VASP (PBEsol) predicts that 10^20.47 cm⁻³ B-doped germanium grown at a temperature of 900 °C has a log10 of the holes per cm³ of 20.47 and a log10 of the solubility per cm³ of 19.72.
r2SCAN gives AcIrGaSn2 in Cmcm a formation energy of -0.67 eV/atom.
PBE predicts that the H-Si(O)(O)-CH2-Si-Cl surface dimer at ε = −1% has a strain and crowding energy of 1.16 eV per dimer and an ionisation energy of 4.59 eV.
HSE06 gives O3-NaScO2 in R-3m a calculated band gap of 5.83 eV.
Our DFT code (r2SCAN) predicts that GaSb incorporating 20% AlSb and 10^19.87 beryllium atoms per cm³, grown at 700 °C with anion share 0.92 under a hydrogen pressure of 10^−3 bar and subsequently heat-treated at 350 °C has a log10 of the holes per cm³ of 19.87, an acceptor level of 0.0138 eV, a log10 of the solubility per cm³ of 20.59 and a supersaturation of -0.422 eV.
PBEsol predicts that Ag9Au2Sb in C2/m, No. 12 has a magnetic moment of 0.00 μB/atom.
PBE gives CsCl-type LaCd in Pm-3m, No. 221 a formation energy of -0.33 eV/atom.
VASP (PBEsol) gives GaP with 47% GaAs, doped with 10^19.15 cm⁻³ Be, grown at 600 °C with anion share 0.7 a log10 of the holes per cm³ of 19.15, an acceptor level of 0.0303 eV and a supersaturation of -0.337 eV.